InGaZnO4 (IGZO) (#10), silicon replacing gallium paired with interstitial fluorine, Ga and Zn ordered in rows, charge +1, spin 1/2, about C1 symmetry, nucleus: Ga with 5 O at 1.87 to 2.13 Å, 3.58 Å from the atom with the most spin
functional: HSE
remark: a lower, rearranged state exists; the isotropic part lacks core polarization
gallium-69 contact hyperfine constant: -29.5 MHz
axial hyperfine coupling constant b of ⁶⁹Ga (with A∥ = a + 2b): 3.23 MHz

bare ruthenium(0001), reaction Ru(dmbd)(CO)3 → Ru(dmbd)(CO)2* + CO* (Ru(dmbd)(CO)3 = tricarbonyl(2,3-dimethylbutadiene)ruthenium) at a full inhibitor layer of butylphosphonic acid (bound by BuPO3H2 → PC4H10O3* + ½ H2; 5.7 per nm²), 1.57 nm² periodic slab, gas held at 10 Pa
functional: transition-state theory on optB88-vdW//r2SCAN+rVV10
remark: not checked against measurements; a surface atom is drawn up, over an unknown barrier; from a constrained structure, not a true saddle; includes a rearrangement of the surface; other bonds change too; the final products' energy is unknown; the reference layer relaxed to a lower form; the top may be a constrained point on the way into the layer; with estimated vibrations
log10 of the net turnover frequency in s⁻¹ at 150 °C, neglecting competing reactions: -62.2
log10 of the net turnover frequency in s⁻¹ at 250 °C, neglecting competing reactions: -50.9
log10 of the net turnover frequency in s⁻¹ at 350 °C, neglecting competing reactions: -43.1

low quartz (silica), tin replacing silicon paired with an oxygen monovacancy, charge +1, spin 1/2, about C1 symmetry, nucleus: Sn with 3 O at 1.93 to 1.95 Å, part of the defect and with the most spin
functional: r2SCAN on HSE06 geometries
remark: this charge is never the stable one
atomic spin population (Voronoi partitioning): 0.611 electrons

a free-standing (110) film of 5 cation layers cut from rutile (P42/mnm) SnO2, bare
functional: one-shot HSE06 on r2SCAN+rVV10 orbitals and geometries
remark: not checked against measurements; a one-shot gap may be too wide; the k-mesh can miss a band edge
electron affinity averaged over both surfaces: 6.21 eV
computed energy gap (counting any surface states): 2.36 eV

hydroxylated monoclinic ZrO2(-111), with 4.5 bridging OH per nm², C atom (bonded to 3 H and Si; one of 3 alike) of intact adsorbed SiMe3(NMe2), coverage 0.75 per nm²
functional: HSE06 ΔSCF on r2SCAN+rVV10 geometries
remark: not checked against measurements; a bond of the surface opens
C 1s core-level shift (CLS) from the C site with 3 H and one Si as nearest neighbors in an isolated DMATMS molecule: -0.49 eV

Al2O3 (amorphous, 7.2 surface OH per nm²), C atom (in C12H31N4W; bonded to 3 H and C; one of 6 alike) of reacted W(NtBu)2(NMe2)2 (turned into C12H31N4W (with H from the slab, on O)), at a coverage of 0.45/nm²
functional: r2SCAN ΔSCF on r2SCAN+rVV10 geometries
remark: not checked against measurements; one small patch, and a learned potential made the glass; the surface is metastable, as it has a lower form; other products may be lower
core-level C 1s binding-energy shift (relative to C bonded to 3 H and C in gaseous W(NtBu)2(NMe2)2): 0.38 eV
initial-state part of the C 1s shift (relative to C bonded to 3 H and C in gaseous W(NtBu)2(NMe2)2): 0.82 eV
final-state (screening) part of the C 1s shift (relative to C bonded to 3 H and C in gaseous W(NtBu)2(NMe2)2): -0.44 eV

3-atom cobalt cluster supported on monolayer HfS2 in the 1T phase, most stable configuration found, no reaction with the surface
functional: r2SCAN+rVV10
remark: this method missed its lab check; rests on an intact structure that is metastable against reacting with the surface
binding energy per atom relative to isolated adatoms (positive = bound): -0.15 eV
energy required to detach a single atom from the cluster onto the bare surface as an isolated adatom: -0.02 eV
mean adsorption energy per atom relative to free atoms (positive = exothermic): 3.39 eV

diamond cubic silicon, substitutional lanthanum dopant, best-case growth conditions for incorporation, μ_La = -2.09 eV and μ_Si = 0 eV with the elemental standard states as zero
functional: r2SCAN with HSE06 band edges
remark: not converged with the cell's size; not checked against measurements
defect formation energy of the +1 charge state for EF at the valence band edge: 4.02 eV
defect formation energy of the 0 charge state for EF at the valence band edge: 4.62 eV
defect formation energy of the -1 charge state for EF at the valence band edge: 5.45 eV
defect formation energy with EF halfway between the VBM and CBM: 4.59 eV